{"formula": "perovskite SrHfO3 supercell of 8 formula units with 2 Hf replaced by Al and 1 O removed", "case": "lowest arrangement found, stress-free, space group Amm2", "xc": "r2SCAN+rVV10", "remark": "not checked against measurements", "maximum displacement d_max of O from its ideal site [angstrom]": 0.55}
{"formula": "the reaction CH2CHCH2* → CH2CHCH* + H* on Ru(0001)", "xc": "RPBE//rev-vdW-DF2", "activation energy from the adsorbed reactant [eV]": 0.36}
{"formula": "As1 Nb1", "sg": "I41md", "case": "unsupported (100) film with a thickness of 0.69 nm, made, 4 atomic layers thick, top surface covered by an ordered hydrogen overlayer at 2.4 atoms nm⁻², T = 300 K, current ∥ [001]", "xc": "r2SCAN", "remark": "not checked against measurements; a slightly lower magnetic state may exist; for the clean film: a slightly lower magnetic state may exist", "ballistic conductance relative to the clean film along the same crystal direction": 0.990}
{"formula": "SiO2-covered Si(001) (model #2)", "case": "O atom (bonded to 2 Si at 1.57 to 1.81 Å with an angle of 158°; 2.2 Å from the defect's centre; 2.1 Å into the amorphous SiO2 from the interface) at interstitial H (charge -1; 3.8 Å into the amorphous SiO2 from the interface) in a stack", "xc": "HSE06 ΔSCF", "remark": "atoms' shifts narrowly missed their lab check; one small model of the interface", "O 1s XPS peak shift toward higher binding energy from the average position inside the amorphous SiO2 before the defect is introduced [eV]": -2.61}
{"formula": "splitting of cyclo[CH2CH2CH2CH2CH] into cyclo[CH2CH2CH2CHCH] and atomic hydrogen on silicon-terminated tetragonal MoSi2(112) (all species adsorbed)", "xc": "r2SCAN+rVV10//rev-vdW-DF2", "remark": "the same calculation in rev-vdW-DF2 missed its lab check; the barrier may be too low, as DFT didn't follow the whole path", "activation energy from the adsorbed reactant [eV]": 1.77}
{"formula": "La7Rh3", "sg": "P63mc", "case": "r2SCAN structure", "xc": "HSE06", "resistivity–mean free path product for transport along a, constant-λ approximation [×10⁻¹⁶ Ω m²]": 33.0, "(ρ₀λ)_c, constant mean free path [×10⁻¹⁶ Ω m²]": 24.0, "ρλ product (constant mean free path, from the direction-averaged conductivity) [×10⁻¹⁶ Ω m²]": 29.3}
{"formula": "Ru2Si", "sg": "Pnma", "case": "Ru-Si divacancy", "xc": "PBEsol + transition-state theory with r2SCAN vibrations", "remark": "the same calculation in r2SCAN missed its lab check on diffusion in compounds; its lowest form is 2 × Ru vacancy plus Ru on Si's site; a lower path may exist", "lg D of the migrating defect in the [010] direction (b axis), D in cm² s⁻¹, 300 °C": -18.5}
{"formula": "rupture of the Si–N linkage of Si(NHSiH3)3–NH2 (a molecular model of silicon nitride) by HF and H3O⁺ acting together in water", "case": "3 additional explicit water molecules, 1 M preassociated etchant, associative pathway", "xc": "ωB97M-V/SMD//B3LYP-D4", "remark": "this method missed its lab check; the change with temperature is unreliable; ωB97M-V's Si-N barriers are far below those from measured etch rates", "effective activation Gibbs energy at 80 °C (maximum rise above the lowest preceding minimum, reactants included) [kJ mol⁻¹]": 39.3, "lg(k/s⁻¹) per bond from Eyring theory at 80 °C and c(preassociated etchant) = 1 mol/L": 7.0}
{"formula": "amorphous InGaZnO_x (In/Ga/Zn molar ratio 2/1/1)", "case": "O atom (bonded to 2 In and 1 Zn; 2.87 Å from the defect) at interstitial H (charge +1; as a hydroxyl; nearest metals Zn at 2.5 Å, Ga at 2.5 Å, In at 2.6 Å, Ga at 2.7 Å and In at 2.8 Å)", "xc": "HSE06 on r2SCAN geometries", "remark": "such values missed their lab check; a learned potential made the glass", "¹⁷O quadrupolar coupling constant C_Q [MHz]": 5.37}
{"formula": "gas-phase reaction SiH2F2 → SiHF2 + H", "xc": "a collision-limit estimate on PBE0-D3(BJ)", "remark": "not checked against measurements", "log10 k∞ (s⁻¹), upper bound, 200 °C": -24.9, "log10 k∞ (s⁻¹), upper bound, 300 °C": -17.5, "log10 k∞ (s⁻¹), upper bound, 400 °C": -12.4}
{"formula": "HfO2, tetragonal, S.G. P42/nmc, 3.12% of cation sites occupied by Si", "case": "no applied stress, one SQS realization with cell contents Hf31SiO64", "xc": "LDA", "remark": "the same calculation in r2SCAN+rVV10 missed its lab check; the cell is held, and may deform if free; functionals disagree widely", "direction-averaged clamped-strain static permittivity": 44.1, "lowest principal static dielectric constant at constant strain": 20.5, "intermediate principal static dielectric constant (strain-clamped)": 55.4, "greatest principal value of the static relative permittivity tensor at zero strain change": 56.4}
{"formula": "a-InGaO (In:Ga = 3:1)", "case": "12 O atoms (those within 4 Å of the defect) at an O vacancy holding one H (charge -1; as H on metal; the missing O was bonded to 3 In and 1 Ga; nearest metals In at 2.0 Å, Ga at 2.1 Å, In at 2.5 Å, In at 3.3 Å and In at 3.6 Å)", "xc": "r2SCAN", "remark": "not checked against measurements; a learned potential made the glass; it may ionize in a larger cell; metals trap two of the electrons, and in HSE06 such forms are almost never as stable as charge +1; includes a lasting rearrangement of the glass; without the cell's charged background, about 0.2 eV higher per unit of positive charge", "average initial-state O 1s core-level binding energy shift relative to the same atoms in the defect-free structure [eV]": -0.09}
{"formula": "α-Al2O3", "sg": "R-3c", "case": "Ta on Al's site, charge +2", "xc": "PBEsol (partly with r2SCAN force constants) + T-matrix", "remark": "not checked against measurements; the defect's scattering is probably a little low; a weak resonance can come from the cell's size", "ν_res for phonon scattering [THz]": 3.3}
{"formula": "SiI4 adsorbed on the clean NiSi(010) surface, indexed in the Pnma setting with b shortest", "case": "molecular adsorption, coverage 0.89 nm⁻²", "xc": "r2SCAN+rVV10", "remark": "partly dissociated, with a bond stretched by over 18%; the thin slab distorts; the surface is metastable, as it has a lower form; at best metastable, as a reacted form is lower in r2SCAN+rVV10", "min. d(I–Ni), adsorbate I to surface Ni [angstrom]": 2.58, "min. d(I–Si), adsorbate I to surface Si [angstrom]": 2.72, "minimum Si–Si bond length, adsorbate to surface [angstrom]": 2.43, "largest-magnitude change in I-Si bond length on adsorption (signed) [angstrom]": 0.445}
{"formula": "AlMe2Cl adsorbed on bare cubic TaN(100), distorted", "case": "molecular adsorption, coverage 0.65 nm⁻²", "xc": "r2SCAN+rVV10", "remark": "the thin slab distorts; the surface is metastable, as it has a lower form", "min. d(C–Ta), adsorbate C to surface Ta [angstrom]": 2.61, "min. d(Cl–Ta), adsorbate Cl to surface Ta [angstrom]": 2.60, "min. d(Al–N), adsorbate Al to surface N [angstrom]": 1.86, "largest-magnitude change in Al-Cl bond length on adsorption (signed) [angstrom]": 0.155, "largest-magnitude change in Al-C bond length on adsorption (signed) [angstrom]": 0.072}
{"formula": "a-SiO_x with x = 1.5 (simulation cell: Si44O66)", "case": "reaction Si-Si + H2O → Si-OH + H-Si of one molecule with one Si-Si bond, lowest-lying among such bonds considered", "xc": "r2SCAN on r2SCAN+rVV10 geometries", "remark": "the same calculation in r2SCAN+rVV10 missed its lab check on reaction energies; the glass is a bond-switching model", "reaction energy ΔE referenced to the isolated molecule and the bare glass, negative if favorable [eV]": -1.30}
{"formula": "Heusler Pd2ScAl", "sg": "Fm-3m", "case": "r2SCAN-relaxed structure", "xc": "r2SCAN + spin-orbit coupling", "remark": "the lattice has imaginary phonons at 295 K in one or more functionals", "ρ₀λ product (constant mean free path approximation) [×10⁻¹⁶ Ω m²]": 9.79}
{"formula": "amorphous InGaZnO_x (In/Ga/Zn molar ratio 3/1/1)", "case": "O atom (bonded to 3 In and 1 Ga; 3.42 Å from the defect) at an O vacancy holding one H (charge +1; as H on metal; the missing O was bonded to 2 In and 1 Ga; nearest metals Ga at 1.6 Å, In at 2.2 Å, In at 2.6 Å, In at 3.2 Å and In at 3.6 Å)", "xc": "r2SCAN", "remark": "not checked against measurements; a learned potential made the glass; without the cell's charged background, about 0.2 eV higher per unit of positive charge; with the core hole its sign may differ", "initial-state O 1s binding energy relative to the average for oxygen in the defect-free film [eV]": 0.33, "change in the atom's initial-state O 1s binding energy on introducing the defect [eV]": -0.23}
{"formula": "short-circuited MIM structure (insulator: wurtzite GaN(0001), electrodes: WSi2(110))", "case": "8 cation planes thick, tetragonal WSi2 strained to fit the film, abrupt single-domain model, planes counted from the interface that the polarization points away from", "xc": "r2SCAN+rVV10", "remark": "not checked against measurements; the electrode is strained by up to 6.1%; an electrode reconstructed", "LDOS at EF (cation plane 1) [per eV per cation]": 0.017, "LDOS at EF (cation plane 2) [per eV per cation]": 0.0014, "LDOS at EF (cation plane 3) [per eV per cation]": 0.00024, "LDOS at EF (cation plane 4) [per eV per cation]": 0.00011, "LDOS at EF (cation plane 5) [per eV per cation]": 0.00041, "LDOS at EF (cation plane 6) [per eV per cation]": 0.0024}
{"formula": "a free-standing (100) film of 6 cation layers cut from monoclinic (P21/c) Hf0.5Zr0.5O2", "case": "Hf and Zr in alternate planes, in-plane lattice relaxed, with areas as cut, bare", "xc": "one-shot HSE06 on r2SCAN+rVV10 orbitals and geometries", "remark": "not checked against measurements", "surface energy γ (mean of both faces) [J/m2]": 1.71, "excess energy over the monoclinic bulk crystal (space group P21/c) [meV per cation]": 488.2}
{"formula": "ligand exchange [Ba(H2O)9]²⁺ + C2H6O7P2²⁻ ⇄ [Ba(C2H6O7P2)(H2O)6]⁰ + 3 H2O in aqueous medium", "case": "ligand, in any protonation state: 1-hydroxyethane-1,1-diphosphonate", "xc": "PBE0-D3(BJ)/SMD//B3LYP-D4 with 12 explicit outer waters", "remark": "the same calculation in ωB97M-V/SMD missed its lab check; the method's mean absolute error on like measurements is 2.2 log units", "base-10 logarithm of the binding constant K at 25 °C": 1.9}
{"formula": "α-cristobalite SiO2(101) at a single-silanol coverage of 4.9 groups/nm²", "case": "etch step (*NH)(*O)2SiF + HF(g) + HF(g) → (*NH)(*O)SiF2 + *OH + HF(g) (HF breaking the Si-O back bond, with a second HF as the proton's relay; NH in place of one of the site's O neighbours), simulation cell of 1.63 nm²", "xc": "transition-state theory on HSE06-D3(BJ)//r2SCAN+rVV10", "remark": "r2SCAN+rVV10 missed its lab check on barriers; a higher saddle may lie on the way", "log10(k/s⁻¹) for barrier crossing from the adsorbed state at 25 °C": -14.9, "log10(k/s⁻¹) for barrier crossing from the adsorbed state at 250 °C": -3.6, "log10(k/s⁻¹) for barrier crossing from the adsorbed state at 600 °C": 2.4}
{"formula": "atomic bromine overlayer on the molybdenum (111) surface", "case": "in-plane cell area 1.2 nm²", "xc": "rev-vdW-DF2", "work function for an areal density of 0.8 adsorbates per nm² [eV]": 4.30, "average Bader charge per adsorbate at a coverage of 0.8 nm⁻² [e]": -0.55, "work function for an areal density of 5.0 adsorbates per nm² [eV]": 4.45, "average Bader charge per adsorbate at a coverage of 5.0 nm⁻² [e]": -0.53, "work function for an areal density of 5.8 adsorbates per nm² [eV]": 4.50, "average Bader charge per adsorbate at a coverage of 5.8 nm⁻² [e]": -0.53}
{"formula": "3-layer stack of H-MoTe2 in AbA BcB CbC stacking", "case": "site order: bottom to top, uppercase = anion", "xc": "LDA", "remark": "not checked against measurements", "out-of-plane distance between the interfacial atomic planes of layers 1 and 2 from the bottom [angstrom]": 3.336, "out-of-plane distance between the interfacial atomic planes of layers 2 and 3 from the bottom [angstrom]": 3.281}
{"formula": "wurtzite AlN", "sg": "P63mc", "case": "Al-site W", "xc": "r2SCAN", "remark": "the spin is unsure", "on-site magnetic moment of W in the +1 charge state, integrated over the PAW sphere [μ_B]": 1.57, "on-site magnetic moment of W in the -2 charge state, integrated over the PAW sphere [μ_B]": 2.93}
{"formula": "Cu", "sg": "Fm-3m", "case": "Nb on Cu's site at the intrinsic stacking fault on (111)", "xc": "RPBE on r2SCAN geometries", "remark": "not checked against measurements", "E_seg at the site nearest the fault plane, negative for binding [eV]": 0.026, "segregation energy at the lowest-energy site near the fault (negative = bound) [eV]": -0.012}
{"formula": "gas-phase reaction La(NHtBu)3 → La(NH2)(NHtBu)2 + Me2C=CH2", "xc": "CCSD(T)//PBE0-D3(BJ)", "remark": "not checked against measurements", "molar enthalpy of reaction, Δ_rH_m, at 298 K [kJ mol⁻¹]": 68.8}
{"formula": "W(110) (clean surface)", "case": "reaction SiMe3Cl → SiC3H9* + Cl* (SiMe3Cl = chlorotrimethylsilane), A = 1.13 nm² per cell", "xc": "optB88-vdW//r2SCAN+rVV10", "remark": "not checked against measurements", "ΔE, separated reactants → adsorbed products, annealed surface [eV]": -1.98}
{"formula": "vacant N site near the junction of Si3N4 with the (001) surface of Si", "case": "0.3 Å into the amorphous Si3N4 from interface 1, total charge +1, reaction: among the atoms of the N vacancy + H2, a step that breaks H-H and forms Si-H, Si-N and Si-H", "xc": "HISS", "remark": "one path at one site in one model; not checked against measurements", "energy difference between final and initial states, E_f − Ei [eV]": -2.54}
{"formula": "gaseous BMe2(NMe2)⁺", "case": "doublet, cation of: (dimethylamino)dimethylborane", "xc": "ωB97X-D3(BJ)", "energy of zero-point vibrations [eV]": 4.321}
{"formula": "clean (11-20)-oriented GaN surface", "case": "reaction GaCH3(g) → GaCH3* (adsorption of a growth species), A = 1.14 nm² per surface cell", "xc": "ωB97M-V//r2SCAN+rVV10", "remark": "not checked against measurements", "adsorption energy E_ads (negative if bound) [eV]": -2.19}
{"formula": "Hf0.5Zr0.5O2 in the polar orthorhombic Pca2_1 structure with Al replacing 6.25% and Ga replacing 6.25% of the cations, charge-balanced by vacancies on 3.12% of the O sites", "case": "mechanically free, single Hf14Zr14Al2Ga2O62 SQS, monodomain, long axis as 1, polarization as 3, sign of P taken from the fluorite reference", "xc": "PBEsol", "remark": "not checked against measurements; the polar phase is strongly distorted", "piezoelectric coefficient e33 [C/m2]": -1.42, "piezoelectric coefficient e31 [C/m2]": -1.32, "piezoelectric coefficient e32 [C/m2]": -1.38, "piezoelectric coefficient e15 [C/m2]": -0.15, "piezoelectric coefficient e24 [C/m2]": 0.73}